hybrid DFT (HSE06) predicts that NbLi<sub>3</sub>Se<sub>2</sub>Te<sub>2</sub> in Cmm2 has a v<sub>t</sub> (polycrystal) of 1.270 km s⁻¹ and a θ<sub>D</sub> from elastic constants of 130.2 K.
DFT-PBEsol predicts that Cd<sub>2</sub>PbRb<sub>2</sub>S<sub>4</sub> in C2/m has a v<sub>t</sub> (polycrystal) of 1.744 km s⁻¹ and a θ<sub>D</sub> from elastic constants of 191.4 K.